Calculated properties

According to transition-state theory on HSE06-D3(BJ)//r2SCAN+rVV10, tricarbonyl(2,3-dimethylbutadiene)ruthenium adsorbed on OH-terminated a-WO3 (4.1 OH/nm²) as a model for tungsten native oxide (1.46 nm² surface unit cell, gas-phase pressure of 10 Pa) (remark: not checked against measurements; one patch of a glass that a learned potential made) has a log10 of the equilibrium fractional coverage by the intact molecule at 250 °C, ignoring reactions of -8.4.